Computed values

Compound  Symmetry  Case  Theory  Remark  Volume [Å³ per atom]
monoclinic Hf1 O8 Si3  No. 5  -1.6% [001] uniaxial strain  PET-OMAD-S (machine-learned potential)  -  17.7
Ga3AlN4  Cm  -1.2% uniaxial strain along [001]  PET-OMAD-S (machine-learned potential)  -  11.1
monoclinic C1 Cr1 N1 Ti1  No. 8  biaxially strained by +2% in the (001) plane  MACE-MPA-0 (machine-learned potential)  -  9.0
orthorhombic Al1 B7 N8  No. 44  -  PET-MAD-S 1.6+D3(BJ) (machine-learned potential)  -  9.8
rhombohedral B2 Mg1 O6 Ti1  No. 148  biaxially strained by -0.8% in the (11-20) plane  PBE  -  9.3
Hf2ZrTiO8  Pm  +0.8% uniaxial strain along [010]  PET-MAD-S 1.6 (machine-learned potential)  -  11.3
cubic Fe3 N1 V1  No. 221  -  PBEsol  doubtful  10.2
hexagonal Dy6 Fe1 Y4 Zn3  No. 194  -  PBE  -  26.1